[LAK on r2SCAN geometries] low-density a-InGaZnO4 (ρ = 5.53 g/cm³), O atom (bonded to 1 In and 2 Ga at 1.83 to 2.14 Å), melt-quench model no. 5, without defects (remark: such values missed their lab check; a learned potential made the glass): ¹⁷O C_Q = 4.94 MHz